Relaxed structures from a DFT study of the reaction O-H* + Al(iPr)3 → O-Al(iPr)2* + C3H8 (first ligand exchange) on hydroxylated α-Al2O3(0001), with 15.3 bridging OH per nm²

They can include metastable forms, forms that only their symmetry keeps from distorting, and reference structures, such as a clean host or a free molecule. Many lattices were held, and may come from another functional. Learned potentials proposed many of the starting structures, and made any amorphous part.

A slab (50 Al, 9 C, 42 H and 84 O atoms), relaxed in r2SCAN+rVV10 with the first 35 atoms held:
185
Lattice="12.5758 0 0 -6.2879 10.891 0 0 0 25" pbc="T T F"
Al 0.001 0 6
Al 8.085 1.556 6
Al 3.594 3.112 6
Al -0.897 4.668 6
Al 7.187 6.224 6
Al 2.696 7.78 6
Al -1.796 9.335 6
O 11.002 0.59 6.137
O 1.299 1.069 6.137
O 3.871 1.453 6.137
O 6.511 2.146 6.137
O 9.383 2.625 6.137
O -0.621 3.009 6.137
O 2.019 3.702 6.137
O 4.892 4.181 6.137
O 7.464 4.565 6.137
O -2.472 5.258 6.137
O 0.401 5.737 6.137
O 2.972 6.121 6.137
O 5.612 6.814 6.137
O -4.091 7.293 6.137
O -1.519 7.677 6.137
O 1.121 8.369 6.137
O 3.994 8.848 6.137
O 6.565 9.233 6.137
O -3.37 9.925 6.137
O -0.498 10.404 6.137
O 2.074 10.789 6.137
Al 5.391 1.038 7.002
Al 0.899 2.594 7.002
Al 8.984 4.149 7.002
Al 4.492 5.705 7.002
Al 0.001 7.261 7.002
Al -4.491 8.817 7.002
Al 3.594 10.373 7.002
Al 2.696 0.518 7.281
Al 10.78 2.074 7.278
Al 6.29 3.63 7.277
Al 1.798 5.187 7.278
Al -2.695 6.743 7.276
Al 5.391 8.299 7.28
Al 0.899 9.855 7.277
O 4.276 0.069 8.278
O 6.788 0.558 8.274
O 9.599 0.929 8.275
O -0.214 1.625 8.277
O 2.296 2.124 8.288
O 5.11 2.491 8.279
O 7.871 3.176 8.275
O 10.382 3.669 8.272
O 0.621 4.044 8.284
O 3.378 4.731 8.285
O 5.886 5.223 8.278
O 8.7 5.599 8.271
O -1.115 6.291 8.273
O 1.4 6.78 8.277
O 4.204 7.151 8.279
O 6.971 7.846 8.275
O -3.094 8.34 8.274
O -0.283 8.711 8.276
O 2.479 9.4 8.277
O 4.992 9.892 8.275
O -4.774 10.269 8.275
Al 0.001 0.001 9.15
Al 8.089 1.551 9.148
Al -0.903 4.667 9.142
Al 7.188 6.222 9.145
Al 2.694 7.78 9.15
Al -1.798 9.336 9.15
Al 3.604 3.111 9.154
Al 5.392 1.034 9.608
Al 0.901 2.597 9.614
Al 8.978 4.146 9.604
Al 4.494 5.705 9.607
Al -0.01 7.27 9.598
Al -4.494 8.818 9.607
Al 3.593 10.368 9.608
O 7.461 4.787 10.446
O 0.196 5.633 10.441
O 5.8 6.707 10.45
O 8.362 0.116 10.457
O 11.188 0.475 10.458
O 1.114 0.965 10.458
O 3.866 1.68 10.451
O 6.702 2.031 10.454
O 9.202 2.515 10.457
O -0.618 3.236 10.461
O 2.214 3.616 10.511
O 4.691 4.08 10.491
O -2.292 5.141 10.456
O 2.975 6.318 10.478
O 8.299 7.184 10.454
O -1.524 7.902 10.455
O 1.309 8.247 10.459
O 3.807 8.73 10.458
O 6.565 9.457 10.459
O -3.186 9.814 10.46
O -0.682 10.295 10.46
Al 1.743 5.207 11.347
Al 2.696 0.513 11.389
Al 10.781 2.069 11.385
Al 6.307 3.624 11.385
Al -2.699 6.739 11.381
Al 5.396 8.294 11.388
Al 0.903 9.846 11.385
Al 12.555 0.016 11.717
Al 8.069 1.569 11.716
Al 3.596 3.108 11.729
Al -0.93 4.681 11.709
Al 7.168 6.242 11.707
Al 2.684 7.789 11.722
Al -1.819 9.352 11.717
O 5.14 2.623 12.54
O 6.021 5.113 12.543
O 6.944 0.435 12.603
H 4.816 0.601 12.645
O 9.609 1.097 12.561
O -0.423 1.544 12.604
O 2.445 2.005 12.571
H 0.333 2.157 12.613
O 7.667 3.092 12.607
O -2.039 3.554 12.607
O 0.633 4.241 12.575
O 8.704 5.761 12.552
O -1.322 6.214 12.595
O 1.57 6.629 12.562
H -0.585 6.85 12.607
O 4.223 7.317 12.562
O 6.765 7.758 12.616
O -2.95 8.221 12.592
O -0.277 8.869 12.565
O 2.272 9.311 12.611
O 5.139 9.776 12.598
H 3.028 9.924 12.649
O -4.77 10.444 12.569
O -2.221 10.872 12.615
H 8.413 3.716 12.654
H 4.066 5.224 12.691
H 7.52 8.372 12.652
O 3.311 4.609 12.872
H 7.33 0.157 13.439
H -1.654 3.282 13.445
H 6.286 4.9 13.442
H -2.593 7.952 13.443
H 5.509 9.504 13.442
H 9.775 1.345 13.471
H 2.733 1.769 13.459
H 5.342 2.758 13.468
H 0.683 4.589 13.471
H 8.859 5.984 13.471
H 1.803 6.396 13.473
H 4.369 7.56 13.478
H -0.132 9.142 13.473
H -4.611 10.704 13.479
H 0.961 2.294 14.561
H 6.379 3.699 14.713
H -0.174 6.017 14.678
H 1.535 7.907 14.693
Al 3.222 4.628 14.83
H 5.323 6.135 14.807
H 3.566 2.073 15.048
C 1.464 2.186 15.523
C 5.017 5.329 15.496
C 2.039 7.441 15.546
H 3.092 7.733 15.475
C 2.885 2.773 15.574
C 6.199 4.342 15.584
C 0.32 5.634 15.578
C 1.829 5.917 15.576
H 0.087 4.567 15.654
H 1.454 1.115 15.787
H 7.149 4.865 15.774
H 0.834 2.678 16.271
H 6.063 3.654 16.423
H -0.178 6.128 16.426
H 1.633 7.918 16.449
H 2.182 5.597 16.578
C 4.912 5.978 16.888
H 4.195 6.799 16.931
C 3.326 2.725 17.047
H 4.377 2.981 17.19
H 5.884 6.38 17.211
H 3.172 1.725 17.477
H 4.609 5.248 17.647
H 2.736 3.42 17.657

A slab (50 Al, 9 C, 42 H and 84 O atoms), relaxed in r2SCAN+rVV10 with the first 35 atoms held:
185
Lattice="12.5758 0 0 -6.2879 10.891 0 0 0 25" pbc="T T F"
Al 0.001 0 6
Al 8.085 1.556 6
Al 3.594 3.112 6
Al -0.897 4.668 6
Al 7.187 6.224 6
Al 2.696 7.78 6
Al -1.796 9.335 6
O 11.002 0.59 6.137
O 1.299 1.069 6.137
O 3.871 1.453 6.137
O 6.511 2.146 6.137
O 9.383 2.625 6.137
O -0.621 3.009 6.137
O 2.019 3.702 6.137
O 4.892 4.181 6.137
O 7.464 4.565 6.137
O -2.472 5.258 6.137
O 0.401 5.737 6.137
O 2.972 6.121 6.137
O 5.612 6.814 6.137
O -4.091 7.293 6.137
O -1.519 7.677 6.137
O 1.121 8.369 6.137
O 3.994 8.848 6.137
O 6.565 9.233 6.137
O -3.37 9.925 6.137
O -0.498 10.404 6.137
O 2.074 10.788 6.137
Al 5.39 1.038 7.002
Al 0.899 2.594 7.002
Al 8.984 4.149 7.002
Al 4.492 5.705 7.002
Al 0.001 7.261 7.002
Al -4.49 8.817 7.002
Al 3.594 10.373 7.002
Al 2.695 0.519 7.281
Al 10.78 2.074 7.279
Al 6.291 3.631 7.278
Al 1.797 5.187 7.279
Al -2.695 6.743 7.277
Al 5.391 8.299 7.28
Al 0.899 9.855 7.277
O 4.276 0.069 8.279
O 6.788 0.558 8.274
O 9.599 0.929 8.275
O -0.213 1.624 8.278
O 2.296 2.123 8.285
O 5.109 2.491 8.281
O 7.871 3.176 8.276
O 10.381 3.669 8.271
O 0.621 4.045 8.284
O 3.378 4.732 8.285
O 5.886 5.222 8.279
O 8.699 5.598 8.272
O -1.115 6.291 8.273
O 1.4 6.781 8.277
O 4.204 7.151 8.281
O 6.97 7.846 8.276
O -3.094 8.34 8.274
O -0.283 8.712 8.276
O 2.479 9.401 8.276
O 4.992 9.892 8.275
O -4.774 10.269 8.276
Al 0.002 0.001 9.15
Al 8.089 1.551 9.149
Al -0.904 4.666 9.145
Al 7.189 6.221 9.146
Al 2.693 7.782 9.149
Al 3.601 3.111 9.153
Al -1.798 9.336 9.15
Al 5.392 1.035 9.608
Al 0.9 2.598 9.615
Al 8.981 4.145 9.605
Al 4.491 5.705 9.609
Al -0.009 7.271 9.599
Al -4.493 8.817 9.607
Al 3.593 10.369 9.608
O 0.197 5.635 10.441
O 8.363 0.114 10.459
O 11.189 0.473 10.458
O 1.116 0.967 10.462
O 3.863 1.679 10.452
O 6.706 2.03 10.452
O 9.202 2.513 10.457
O -0.623 3.235 10.454
O 2.224 3.611 10.503
O 4.694 4.085 10.494
O 7.462 4.786 10.453
O -2.29 5.142 10.455
O 2.968 6.317 10.481
O 5.801 6.699 10.455
O 8.3 7.183 10.452
O -1.523 7.903 10.455
O 1.311 8.251 10.458
O 3.807 8.731 10.456
O 6.565 9.458 10.457
O -3.186 9.814 10.46
O -0.682 10.296 10.462
Al 1.743 5.204 11.349
Al 2.695 0.514 11.388
Al 10.785 2.069 11.384
Al 6.307 3.621 11.384
Al -2.697 6.739 11.378
Al 5.398 8.293 11.385
Al 0.904 9.846 11.388
Al 12.553 0.012 11.718
Al 8.072 1.568 11.717
Al 3.599 3.108 11.726
Al -0.923 4.682 11.716
Al 7.17 6.239 11.71
Al 2.687 7.794 11.721
Al -1.818 9.353 11.717
O 5.147 2.624 12.517
O 0.648 4.231 12.525
O 4.228 7.311 12.539
O 6.944 0.437 12.603
H 4.824 0.6 12.634
O 9.612 1.095 12.56
O -0.425 1.537 12.604
O 2.453 2.013 12.613
H 0.335 2.144 12.634
O 7.674 3.094 12.611
O -2.049 3.558 12.593
H 8.429 3.708 12.639
O 6.04 5.103 12.587
O 8.707 5.764 12.556
O -1.325 6.214 12.597
O 1.558 6.647 12.561
H -0.585 6.846 12.614
O 6.773 7.763 12.602
O -2.949 8.223 12.594
H 7.53 8.375 12.637
O -0.277 8.872 12.565
O 2.272 9.306 12.624
O 5.138 9.771 12.597
O -4.766 10.444 12.564
O -2.22 10.877 12.615
H 4.023 5.251 12.714
H 3.028 9.92 12.658
O 3.29 4.606 12.867
H 7.321 0.168 13.445
H 6.39 4.831 13.441
H -2.584 7.949 13.44
H 5.493 9.486 13.444
H 9.79 1.327 13.472
H 2.817 1.724 13.456
H 5.337 2.736 13.45
H -1.723 3.312 13.463
H 0.851 4.35 13.464
H 8.87 6.006 13.469
H 1.671 6.487 13.501
H 4.364 7.506 13.469
H -0.12 9.135 13.474
H -4.604 10.679 13.478
H 5.699 6.596 14.474
H -0.22 3.016 14.589
H -0.315 5.625 14.654
H 6.241 3.401 14.842
Al 3.14 4.485 14.813
H 4.045 1.993 14.854
H 3.231 7.057 15.074
H 1.025 2.156 15.442
C 4.162 2.869 15.518
C 0.413 3.063 15.479
C 1.246 4.347 15.532
C 5.288 6.608 15.486
C 0.312 5.567 15.551
C 3.797 6.25 15.581
H 0.859 6.516 15.624
C 5.676 3.064 15.721
H 5.487 7.609 15.903
H 6.161 2.136 16.055
H 5.889 5.913 16.081
H -0.255 2.976 16.348
H -0.378 5.533 16.407
H 5.857 3.81 16.502
H 1.711 4.329 16.537
H 2.554 2.124 16.841
C 3.604 2.422 16.882
C 3.417 6.351 17.07
H 4.171 1.568 17.28
H 2.346 6.25 17.258
H 3.731 7.316 17.493
H 3.684 3.223 17.625
H 3.926 5.577 17.656

A slab (50 Al, 6 C, 34 H and 84 O atoms), relaxed in r2SCAN+rVV10 with the first 35 atoms held:
174
Lattice="12.5758 0 0 -6.2879 10.891 0 0 0 25" pbc="T T F"
Al 0.001 0 6
Al 8.085 1.556 6
Al 3.594 3.112 6
Al -0.897 4.668 6
Al 7.187 6.224 6
Al 2.696 7.78 6
Al -1.796 9.335 6
O 11.002 0.59 6.137
O 1.299 1.069 6.137
O 3.871 1.453 6.137
O 6.511 2.146 6.137
O 9.383 2.625 6.137
O -0.621 3.009 6.137
O 2.019 3.702 6.137
O 4.892 4.181 6.137
O 7.464 4.565 6.137
O -2.472 5.258 6.137
O 0.401 5.737 6.137
O 2.972 6.121 6.137
O 5.612 6.814 6.137
O -4.091 7.293 6.137
O -1.519 7.677 6.137
O 1.121 8.369 6.137
O 3.994 8.848 6.137
O 6.565 9.233 6.137
O -3.37 9.925 6.137
O -0.498 10.404 6.137
O 2.074 10.789 6.137
Al 5.391 1.038 7.002
Al 0.899 2.594 7.002
Al 8.984 4.149 7.002
Al 4.492 5.705 7.002
Al 0.001 7.261 7.002
Al -4.491 8.817 7.002
Al 3.594 10.373 7.002
Al 2.695 0.517 7.278
Al 10.778 2.073 7.279
Al 6.29 3.63 7.276
Al 1.796 5.191 7.278
Al -2.694 6.743 7.278
Al 5.39 8.298 7.278
Al 0.899 9.854 7.28
O 4.272 0.069 8.281
O 6.785 0.559 8.277
O 9.598 0.932 8.278
O -0.217 1.627 8.285
O 2.293 2.118 8.28
O 5.105 2.485 8.275
O 7.872 3.175 8.279
O 10.387 3.664 8.28
O 0.611 4.042 8.281
O 3.375 4.733 8.274
O 5.892 5.225 8.271
O 8.704 5.596 8.274
O -1.11 6.29 8.281
O 1.397 6.783 8.279
O 4.213 7.158 8.27
O 6.973 7.845 8.276
O -3.095 8.34 8.272
O -0.285 8.714 8.273
O 2.48 9.404 8.277
O 4.991 9.895 8.275
O -4.777 10.269 8.277
Al 3.596 3.115 9.136
Al -0.9 4.669 9.149
Al 7.193 6.22 9.147
Al 6.283 10.889 9.149
Al 8.085 1.55 9.153
Al 2.702 7.788 9.161
Al -1.797 9.332 9.151
Al 5.384 1.037 9.608
Al 0.895 2.593 9.605
Al 8.982 4.14 9.608
Al 4.504 5.71 9.593
Al 0.001 7.27 9.609
Al -4.498 8.814 9.604
Al 3.586 10.369 9.613
O 4.707 4.069 10.44
O 2.991 6.363 10.423
O -1.528 7.905 10.446
O 8.356 0.124 10.461
O 11.182 0.476 10.467
O 1.099 0.961 10.465
O 3.847 1.685 10.461
O 6.692 2.034 10.461
O 9.203 2.516 10.47
O -0.594 3.229 10.511
O 2.176 3.609 10.478
O 7.464 4.783 10.456
O -2.279 5.13 10.451
O 0.224 5.614 10.472
O 5.807 6.694 10.453
O 8.3 7.182 10.453
O 1.307 8.264 10.457
O 3.802 8.745 10.468
O 6.555 9.448 10.456
O -3.194 9.814 10.458
O -0.695 10.302 10.465
Al 1.846 5.271 11.329
Al 2.676 0.514 11.37
Al 10.782 2.064 11.405
Al 6.29 3.625 11.383
Al -2.697 6.738 11.363
Al 5.38 8.276 11.387
Al 0.896 9.853 11.389
Al 8.062 1.572 11.724
Al 3.579 3.137 11.686
Al -0.908 4.679 11.718
Al 7.168 6.234 11.716
Al -1.829 9.369 11.724
Al 6.241 10.864 11.715
Al 2.653 7.791 11.768
O 3.17 4.653 12.549
O -1.318 6.22 12.547
H -0.606 6.886 12.549
O 4.228 7.304 12.534
O -0.285 8.885 12.543
O -4.773 10.447 12.549
O 4.031 0.016 12.61
O 6.923 0.449 12.594
H 4.79 0.626 12.648
O 9.605 1.104 12.57
O -0.434 1.487 12.649
O 2.354 2.074 12.593
O 5.095 2.65 12.554
O 7.654 3.094 12.621
O -2.015 3.552 12.617
H 8.398 3.721 12.649
O 6.036 5.103 12.593
H 3.891 5.302 12.631
O 8.714 5.759 12.552
O 1.595 6.636 12.603
O 6.768 7.754 12.615
O -2.948 8.223 12.597
H 7.529 8.36 12.636
O 2.258 9.329 12.632
O 5.122 9.749 12.601
H 0.423 1.935 12.654
H 3.018 9.936 12.659
O 0.603 4.384 12.865
H 1.067 3.534 12.966
H 7.26 0.162 13.447
H 6.403 4.83 13.439
H -2.578 7.951 13.443
H 5.471 9.464 13.45
H 9.76 1.332 13.488
H 2.696 1.818 13.458
H 5.264 2.887 13.467
H -1.654 3.303 13.472
H 8.891 6.001 13.462
H 4.394 7.414 13.471
H -0.074 8.982 13.473
H -4.566 10.586 13.473
Al 1.218 5.765 14.087
H -0.814 7.335 14.555
H 3.469 3.296 14.677
H 4.421 5.655 14.745
C -0.149 6.743 15.196
H -1.652 5.162 15.296
H 1.918 2.906 15.444
C 2.808 3.547 15.514
C 2.466 5.036 15.485
C 3.761 5.849 15.6
H 3.575 6.931 15.639
H 1.143 8.47 15.615
C -1.047 5.778 15.975
C 0.534 7.73 16.153
H 3.336 3.261 16.436
H 1.896 5.232 16.408
H 4.334 5.594 16.505
H -0.462 5.094 16.603
H -1.743 6.299 16.651
H -0.194 8.285 16.763
H 1.206 7.223 16.856

A slab (50 Al, 6 C, 34 H and 84 O atoms), relaxed in r2SCAN+rVV10 with the first 35 atoms held:
174
Lattice="12.5758 0 0 -6.2879 10.891 0 0 0 25" pbc="T T F"
Al 0.001 0 6
Al 8.085 1.556 6
Al 3.594 3.112 6
Al -0.897 4.668 6
Al 7.187 6.224 6
Al 2.696 7.78 6
Al -1.796 9.335 6
O 11.002 0.59 6.137
O 1.299 1.069 6.137
O 3.871 1.453 6.137
O 6.511 2.146 6.137
O 9.383 2.625 6.137
O -0.621 3.009 6.137
O 2.019 3.702 6.137
O 4.892 4.181 6.137
O 7.464 4.565 6.137
O -2.472 5.258 6.137
O 0.401 5.737 6.137
O 2.972 6.121 6.137
O 5.612 6.814 6.137
O -4.091 7.293 6.137
O -1.519 7.677 6.137
O 1.121 8.369 6.137
O 3.994 8.848 6.137
O 6.565 9.233 6.137
O -3.37 9.925 6.137
O -0.498 10.404 6.137
O 2.074 10.789 6.137
Al 5.391 1.038 7.002
Al 0.899 2.594 7.002
Al 8.984 4.149 7.002
Al 4.492 5.705 7.002
Al 0.001 7.261 7.002
Al -4.491 8.817 7.002
Al 3.594 10.373 7.002
Al 2.696 0.517 7.278
Al 10.778 2.073 7.279
Al 6.29 3.63 7.276
Al 1.796 5.191 7.278
Al -2.694 6.744 7.278
Al 5.389 8.298 7.278
Al 0.899 9.854 7.28
O 4.272 0.069 8.281
O 6.785 0.559 8.277
O 9.598 0.932 8.278
O -0.217 1.625 8.285
O 2.294 2.117 8.28
O 5.104 2.484 8.274
O 7.872 3.175 8.279
O 10.387 3.664 8.279
O 0.611 4.042 8.28
O 3.375 4.734 8.274
O 5.892 5.226 8.27
O 8.703 5.596 8.274
O -1.111 6.29 8.28
O 1.398 6.784 8.279
O 4.213 7.157 8.271
O 6.973 7.845 8.277
O -3.095 8.34 8.273
O -0.284 8.713 8.274
O 2.48 9.404 8.279
O 4.99 9.895 8.274
O -4.777 10.269 8.278
Al 3.596 3.115 9.134
Al -0.899 4.669 9.147
Al 7.193 6.219 9.148
Al 6.283 10.887 9.148
Al 8.086 1.55 9.153
Al 2.703 7.788 9.165
Al -1.796 9.333 9.151
Al 5.385 1.037 9.608
Al 0.894 2.591 9.604
Al 8.982 4.141 9.608
Al 4.504 5.71 9.593
Al 0.001 7.269 9.609
Al -4.498 8.814 9.605
Al 3.586 10.368 9.614
O 4.712 4.065 10.433
O 2.989 6.365 10.425
O -1.527 7.905 10.447
O 8.356 0.124 10.461
O 11.183 0.476 10.466
O 1.101 0.962 10.468
O 3.848 1.684 10.463
O 6.691 2.034 10.463
O 9.202 2.516 10.469
O -0.597 3.227 10.506
O 2.177 3.604 10.474
O 7.465 4.785 10.456
O -2.279 5.131 10.45
O 0.224 5.614 10.469
O 5.806 6.695 10.454
O 8.301 7.182 10.455
O 1.305 8.261 10.462
O 3.801 8.745 10.469
O 6.554 9.449 10.456
O -3.193 9.814 10.46
O -0.695 10.302 10.463
Al 1.845 5.266 11.328
Al 2.677 0.514 11.37
Al 10.781 2.063 11.404
Al 6.292 3.626 11.385
Al -2.694 6.739 11.367
Al 5.377 8.277 11.386
Al 0.898 9.854 11.388
Al 8.061 1.573 11.724
Al 3.584 3.137 11.681
Al -0.908 4.676 11.713
Al 7.17 6.236 11.716
Al -1.828 9.37 11.724
Al 6.241 10.864 11.714
Al 2.644 7.782 11.777
O 3.188 4.663 12.518
O -1.311 6.218 12.549
H -0.593 6.876 12.548
O 4.226 7.306 12.541
O -0.282 8.89 12.541
O -4.772 10.451 12.549
O 4.033 0.019 12.61
O 6.923 0.449 12.592
H 4.793 0.628 12.65
O 9.604 1.104 12.57
O 2.362 2.083 12.608
O 5.092 2.656 12.564
O 7.656 3.096 12.62
O -2.016 3.552 12.614
H 8.401 3.722 12.649
O 6.038 5.105 12.592
H 3.906 5.313 12.607
O 8.716 5.761 12.553
O 1.597 6.62 12.625
O 6.767 7.756 12.614
O -2.942 8.224 12.601
H 7.528 8.361 12.636
O 2.257 9.327 12.633
O 5.122 9.749 12.602
O -0.438 1.483 12.651
H 0.418 1.931 12.672
H 3.02 9.931 12.659
O 0.608 4.364 12.832
H 1.072 3.513 12.932
H 7.26 0.167 13.447
H 6.396 4.84 13.444
H -2.569 7.948 13.445
H 9.76 1.335 13.486
H 2.726 1.805 13.457
H 5.232 2.937 13.471
H -1.66 3.308 13.473
H 8.892 6.001 13.465
H 4.389 7.453 13.474
H -0.069 9 13.469
H 5.475 9.469 13.45
H -4.566 10.582 13.474
Al 1.227 5.699 14.096
H -0.628 7.405 14.496
H 2.802 3.811 14.745
H 4.348 5.706 14.771
H -1.786 5.348 15.181
C -0.102 6.738 15.191
C 2.48 4.695 15.317
C 3.757 5.472 15.664
H 1.362 8.301 15.671
C -1.197 5.935 15.899
H 3.534 6.418 16.173
C 0.638 7.649 16.18
H 4.414 4.905 16.344
H 0.955 3.545 16.401
H -1.899 6.583 16.448
C 1.829 4.176 16.604
H -0.785 5.234 16.632
H -0.051 8.301 16.738
H 1.199 7.079 16.927
H 2.532 3.573 17.199
H 1.488 4.988 17.253

A slab (50 Al, 6 C, 34 H and 84 O atoms), relaxed in r2SCAN+rVV10 with the first 35 atoms held:
174
Lattice="12.5758 0 0 -6.2879 10.891 0 0 0 25" pbc="T T F"
Al 0.001 0 6
Al 8.085 1.556 6
Al 3.594 3.112 6
Al -0.897 4.668 6
Al 7.187 6.224 6
Al 2.696 7.78 6
Al -1.796 9.335 6
O 11.002 0.59 6.137
O 1.299 1.069 6.137
O 3.871 1.453 6.137
O 6.511 2.146 6.137
O 9.383 2.625 6.137
O -0.621 3.009 6.137
O 2.019 3.702 6.137
O 4.892 4.181 6.137
O 7.464 4.565 6.137
O -2.472 5.258 6.137
O 0.401 5.737 6.137
O 2.972 6.121 6.137
O 5.612 6.814 6.137
O -4.091 7.293 6.137
O -1.519 7.677 6.137
O 1.121 8.369 6.137
O 3.994 8.848 6.137
O 6.565 9.233 6.137
O -3.37 9.925 6.137
O -0.498 10.404 6.137
O 2.074 10.789 6.137
Al 5.391 1.038 7.002
Al 0.899 2.594 7.002
Al 8.984 4.149 7.002
Al 4.492 5.705 7.002
Al 0.001 7.261 7.002
Al -4.491 8.817 7.002
Al 3.594 10.373 7.002
Al 2.696 0.517 7.278
Al 10.778 2.074 7.28
Al 6.29 3.63 7.276
Al 1.796 5.191 7.278
Al -2.694 6.743 7.278
Al 5.39 8.298 7.278
Al 0.899 9.854 7.28
O 4.273 0.069 8.28
O 6.785 0.559 8.277
O 9.598 0.932 8.278
O -0.217 1.627 8.285
O 2.293 2.118 8.28
O 5.105 2.485 8.274
O 7.872 3.175 8.279
O 10.387 3.664 8.28
O 0.611 4.042 8.282
O 3.375 4.733 8.274
O 5.892 5.225 8.271
O 8.703 5.596 8.274
O -1.11 6.29 8.281
O 1.398 6.783 8.279
O 4.213 7.157 8.27
O 6.973 7.845 8.276
O -3.095 8.34 8.272
O -0.285 8.713 8.273
O 2.481 9.404 8.277
O 4.991 9.896 8.274
O -4.777 10.269 8.277
Al 3.596 3.115 9.135
Al 7.193 6.219 9.148
Al -1.797 9.332 9.149
Al 6.284 10.889 9.148
Al 8.085 1.55 9.153
Al -0.9 4.669 9.15
Al 2.702 7.788 9.161
Al 5.385 1.037 9.608
Al 0.894 2.593 9.605
Al 8.981 4.141 9.608
Al 4.504 5.709 9.594
Al 0.001 7.27 9.61
Al -4.499 8.814 9.603
Al 3.586 10.37 9.613
O 4.706 4.067 10.439
O 2.992 6.364 10.425
O -1.529 7.904 10.445
O 8.356 0.125 10.461
O 11.183 0.477 10.467
O 1.1 0.961 10.465
O 3.847 1.684 10.458
O 6.693 2.034 10.46
O 9.203 2.517 10.471
O -0.595 3.23 10.512
O 2.175 3.607 10.48
O 7.462 4.783 10.456
O -2.28 5.13 10.451
O 0.224 5.615 10.473
O 5.806 6.696 10.452
O 8.299 7.182 10.453
O 1.307 8.265 10.456
O 3.804 8.745 10.467
O 6.555 9.449 10.455
O -3.193 9.813 10.457
O -0.695 10.301 10.463
Al 1.845 5.27 11.33
Al 2.678 0.512 11.366
Al 10.782 2.065 11.406
Al 6.29 3.625 11.385
Al -2.699 6.738 11.363
Al 5.381 8.277 11.385
Al 0.896 9.853 11.389
Al 8.062 1.573 11.724
Al 3.579 3.136 11.685
Al -0.91 4.681 11.721
Al 7.166 6.233 11.716
Al -1.829 9.367 11.722
Al 6.243 10.866 11.713
Al 2.654 7.792 11.765
O 3.162 4.648 12.548
O -1.322 6.222 12.548
O 4.228 7.305 12.541
O -0.285 8.885 12.542
O -4.772 10.447 12.548
O 4.034 0.015 12.608
O 6.922 0.449 12.592
H 4.797 0.621 12.641
O 9.606 1.104 12.571
O -0.432 1.487 12.65
O 2.369 2.065 12.599
O 5.095 2.647 12.552
O 7.652 3.093 12.621
O -2.015 3.552 12.619
O 6.027 5.105 12.583
O 8.712 5.758 12.55
O 1.599 6.638 12.605
H -0.61 6.888 12.552
O 6.767 7.754 12.615
O -2.951 8.225 12.595
H 7.53 8.358 12.636
O 2.262 9.332 12.626
O 5.125 9.75 12.601
H 0.425 1.934 12.665
H 8.392 3.724 12.654
H 3.884 5.293 12.651
H 3.019 9.942 12.654
O 0.597 4.394 12.868
H 1.049 3.542 12.992
H 7.252 0.163 13.449
H 2.746 1.772 13.436
H -2.584 7.955 13.443
H 5.482 9.473 13.449
H 9.759 1.337 13.488
H 5.27 2.874 13.467
H -1.652 3.305 13.474
H 6.344 4.853 13.454
H 8.89 5.996 13.461
H 4.395 7.464 13.471
H -0.081 8.98 13.475
H -4.573 10.594 13.472
Al 1.229 5.771 14.093
H -0.824 7.311 14.541
H 4.201 4.137 14.699
H 2.007 2.801 15.044
H 1.29 8.604 15.052
C -0.061 6.864 15.19
H 4.342 5.796 15.262
C 3.873 4.829 15.482
C 2.349 4.907 15.524
C 1.777 3.518 15.843
C 0.741 8.022 15.807
H -1.47 5.333 15.865
H 0.686 3.522 15.957
C -0.816 6.108 16.284
H 4.293 4.472 16.434
H 2.099 5.537 16.393
H 0.1 8.719 16.369
H 1.492 7.657 16.518
H 2.194 3.096 16.77
H -1.448 6.774 16.892
H -0.131 5.61 16.981
